First-principles data

| compound | symmetry | case | theory | remark | result |
|---|---|---|---|---|---|
| AlN(10-10) with coadsorbed NH₂ and H, one on each first-layer Al and N atom, respectively | - | surface N atom (bonded to 3 Al, and to Al of the adsorbate; 1.8 Å below the adsorbate-free surface's top heavy atom) beside the adsorbed product of the step N-AlMe(OiPr)* + N2H4 → N-Al(OiPr)(NHNH2)* + CH4 (earlier: AlMe2(OiPr) monomer binds at N-H and loses Me as CH4), areal coverage of 1.08 per square nanometer | PBEsol ΔSCF on r2SCAN+rVV10 geometries | its lab check passed, but had no case like this; the product may have lower forms | binding energy Eb of the nitrogen 1s level with respect to the vacuum level of the surface without adsorbates (calibrated to one measured line) 400.72 eV; N 1s binding energy shift relative to the substrate peak -0.22 eV |
| gaseous Rh(iPr-amd)(C2H4) | - | name: (N,N'-diisopropylacetamidinato)(ethylene)rhodium | ωB97M-V//ωB97X-D3(BJ) | - | proportion of Rh 4d character in the extra electron's orbital in the optimised anion structure 72 %; proportion of Rh 5s character in the extra electron's orbital in the optimised anion structure 17 %; proportion of C 2p character in the extra electron's orbital in the optimised anion structure 8 %; root-mean-square orbital radius r_rms of the excess electron (relaxed anion) 1.4 Å |
| CH4 adsorbed on Ru(10-15) precovered with 7.4 CH3 per nm² | - | 1.35 nm² cell | rev-vdW-DF2 | this method missed its lab check on clean surfaces | E_ads (negative if bound) -0.19 eV; ΔΔE_ads vs. clean surface (positive = weaker binding) 0.11 eV |
| first transition state in the aqueous cleavage of the Si-O bond of Si(CH3)(OH)2-OSiH3 (a cluster model of a low-k organosilicate) by F⁻ | - | 2 further explicit waters, etchant at 1 mol/L, associative path; at this point: Si-F forms | B3LYP-D4/C-PCM | - | distance between the central Si and the leaving O 1.691 Å; magnitude of the imaginary wavenumber 145 cm^-1; internuclear distance of the nascent Si–F bond 2.206 Å; attack angle relative to the bond to the leaving group 174 ° |
| HfSiO4 | I41/amd | F on O's site next to P on Si's site, charge +1, spin 1/2, about Cs symmetry, nucleus: P with 3 O at 1.54 Å, part of the defect and with the most spin | DFT-HSE06 | this charge is never the stable one | Voronoi spin population of the atom 0.501 electrons; s-orbital spin population in the atom's PAW sphere 0.113 electrons; p-projected spin magnetization within the atom's PAW sphere 0.226 electrons; integrated d spin density inside the atomic PAW sphere 0.049 electrons |
| surface reaction SiCl₄(ads) → SiCl₃(ads) + Cl(ads) on Ni/Si-terminated NiSi(111) initially covered with PF₃ at 2.6 per nm² | - | periodic surface cell of 1.16 square nanometres | harmonic transition-state theory on RPBE//rev-vdW-DF2 | may be too fast, as any rise to the separated fragments isn't counted | base-10 logarithm of the reaction probability per incident gas molecule at 300 °C, if not blocked by the layer -20.3 |
| OH⁻ cleavage of Si-C in SiF₃-CH₂OH(aq), a cluster model of a low-κ film as made or after plasma | - | 3 extra explicit H2O, [etchant] = 1 M, associative pathway | ωB97M-V/SMD//B3LYP-D4 | this method missed its lab check | electronic energy change on forming the reactant complex from the isolated reactants -50.8 kJ/mol; ΔE_elec of TS1 (Si–O formation, H transfer) vs. separated reactants -45.8 kJ/mol; E_elec rel. to isolated reactants (INT, adduct) -157.8 kJ/mol; electronic energy of the second transition state relative to the separated reactants (Si-O forms, Si-C breaks and H transfer) -10.0 kJ/mol; relative electronic energy of the product complex (separated reactants set to zero) -260.5 kJ/mol |
| Al₀.₇₅Sc₀.₂₅N (wurtzite), Ca content 4.17% and Si content 4.17% of cation sites | - | 0 GPa, one Al₃₂Sc₁₂Si₂Ca₂N₄₈ quasirandom supercell, spatially uniform +P to −P switching through P6_3/mmc | r2SCAN+rVV10 | this method missed its lab check; real films switch at far lower fields | Ec,int from the path's maximum slope, forward direction 19.5 MV/cm; Ec,int from the path's maximum slope, backward direction 17.2 MV/cm |
| orthorhombic (Pca2_1) Hf₀.₅Zr₀.₅O₂(001) ferroelectric capacitor with O-terminated IrO₂(100) electrodes at zero bias | - | 8 cation planes thick, ordered alloy, rutile IrO2 strained to fit the film, abrupt single-domain model, polarization counted from cubic fluorite, with 1/2 O added for each outermost cation at its top interface, polarized toward the top interface, reached by spontaneous reversal from the opposite polarity | spin-polarized r2SCAN+rVV10 on geometries relaxed without spin | not checked against measurements; the reference film became distorted at an interface; includes any change in the interface's reconstruction | energy change from the stoichiometric interface (relative to O2 at 0 K, uncorrected, with the stoichiometric capacitor polarized the opposite way) -0.28 eV per O added |
| gas-phase protolysis W((CH3)3CN)2(N(CH3)2)2 + CH3OH → W((CH3)3CN)2(N(CH3)2)(CH3O) + HN(CH3)2 | - | - | transition-state theory with Eckart tunneling on PBE0-D3(BJ)//ωB97X-D3(BJ) | the same calculation in ωB97M-V missed its lab check on rates | log10 of the high-pressure-limit rate constant (cm³ molecule⁻¹ s⁻¹) at 100 °C -16.6; log10 of the high-pressure-limit rate constant (cm³ molecule⁻¹ s⁻¹) at 200 °C -16.4; log10 of the high-pressure-limit rate constant (cm³ molecule⁻¹ s⁻¹) at 300 °C -16.2; log10 of the high-pressure-limit rate constant (cm³ molecule⁻¹ s⁻¹) at 400 °C -16.0 |
| TiN(100), N→O substituted (1.4 nm⁻²), from the bare surface | - | recoil ejection of O from the surface, one trajectory with 8.929 eV imparted along the outward normal to O lying 0.14 Å below the uppermost atom and held to the surface by 5 O-Ti bonds, 0.71 nm² surface cell at 0 K | r2SCAN molecular dynamics | - | height gained by the oxygen atom after 5.25 fs 0.54 Å; height gained by the oxygen atom after 10.77 fs 1.08 Å; height gained by the oxygen atom after 15.81 fs 1.52 Å; height gained by the oxygen atom after 22.83 fs 2.05 Å; height gained by the oxygen atom after 31.69 fs 2.58 Å; height gained by the oxygen atom after 41.08 fs 3.02 Å |
| rutile TiO₂/GeO₂ (101) superlattice | - | 3 + 1 cation layers per period, relaxed at zero stress, P21/c, referred to the ideal rutile unit cell axes | DFT (LDA) | not checked against measurements | lattice constant a 4.507 Å; b lattice parameter 4.502 Å; lattice parameter c 2.920 Å; volume per formula unit 29.63 Å3; max(abs(α − 90°), abs(β − 90°), abs(γ − 90°)) 0.1 ° |
| zinc blende silicon carbide | - | Na at the C position (Na(C)), relaxed off-site Na configuration, +3 charge state | HSE06 (partly with r2SCAN force constants) + T-matrix | not checked against measurements; the defect's scattering is probably a little low; a charged defect's resonance can depend on the cell's size; from a small supercell, whose images affect the defect strongly; rough, as an atom is too loosely held to be harmonic | lowest resonance frequency in phonon scattering from the phase shifts, including broad resonances 1.7 THz |
| HfN | Fm-3m | Sb on N's site, rich limits set by the pure elements or spontaneous vacancies, ignoring other compounds | RPBE on r2SCAN geometries | not checked against measurements | solution energy of Sb under Hf-rich conditions, relative to bulk Sb 6.70 eV; solution energy of Sb under N-rich conditions, relative to bulk Sb 7.47 eV |
| amorphous Si₃N₄ surface bearing 4.3 fluorine atoms and 4.3 NH groups per square nanometer | - | etch step (*N)2(*NH)SiF + HF(g) + HF(g) → (*N)(*NH)SiF2 + *NH + HF(g) (HF breaking the Si-N back bond (to *N), with a second HF as the proton's relay), attack on the 1.80 Å bond of the Si with pre-reaction bonds to F (1.59 Å) and N (1.69, 1.80, 1.84 Å), in a cell of 1.16 nm² | r2SCAN+rVV10 | a ligand bridges two atoms, which the equation doesn't show; its edge-sharing tetrahedra may be unusually reactive; one patch of a glass that a learned potential made; one site of one small amorphous model; the surface is metastable, as it has a lower form | calculated Eg (thin slab with surface states, after the step, any gaseous product desorbed) 4.28 eV |
| Cl diffusion along the coincidence interface of Rh(111) with N-terminated TiN(111) | - | matched at 16:13 surface cells, rotated by 13.9°, TiN strained by -0.4% and -0.4% | DFT-PBEsol | the same calculation in r2SCAN missed its lab check; an idealized interface | energy of substitutional Cl relative to the lowest-energy Cl configuration there 0.00 eV; energy of the Cl_Rh–V_Rh pair relative to the most stable Cl state there 0.31 eV |